Co3CuIn4 (P3m1) by rVV10 => atomic volume 18.9 Å³/atom
intermetallic LaPdCuZn (R3m) by DFT (r2SCAN) => DOS within ~0.2 eV of E<sub>F</sub> 0.581 states/eV per atom, average electron speed at the Fermi level 5.151 10⁵ m/s
magnesium hexafluorotitanate (R-3) by DFT (r2SCAN) => C<sub>33</sub> 85.49 GPa, C<sub>44</sub> 40.55 GPa, ν<sub>VRH</sub> -0.076, longitudinal sound velocity v<sub>l</sub> (polycrystalline) 4.461 km/s, polycrystalline transverse sound velocity 3.264 km/s, θ<sub>D</sub> from elastic constants 443.3 K
intermetallic MoZn<sub>5</sub> (P-62m) by DFT-PBEsol (remark: without LO-TO splitting) => ω<sub>max</sub>(Γ) 258 1/cm
Sn<sub>6</sub>H<sub>16</sub>O<sub>4</sub>P<sub>2</sub> (P-1) by r2SCAN+D3(BJ) => electron effective mass 0.56 m₀
Ge2Bi2S5 (P-3m1), +2.4% biaxial strain in the (0001) plane by DFT (LDA) => strong-absorption onset (α = 10 μm⁻¹) 1.344 eV, optical reflectance for 589 nm light 54.93 %, index of refraction at 589 nm 5.896, imaginary part of the refractive index at 589 nm 2.186, index of refraction at 193 nm 0.935, imaginary part of the refractive index at 193 nm 1.466
potassium cadmium silicide K<sub>2</sub>CdSi (Cmcm) by DFT (r2SCAN) => Voigt–Reuss–Hill shear modulus 10.23 GPa, VRH-averaged elastic modulus E 25.89 GPa, ν<sub>VRH</sub> 0.265, longitudinal sound velocity v<sub>l</sub> (polycrystalline) 3.417 km/s, polycrystalline transverse sound velocity 1.933 km/s
diniobium carbide (P-3m1) by AM05 (remark: without LO-TO splitting) => ω<sub>max</sub>(Γ) 646 1/cm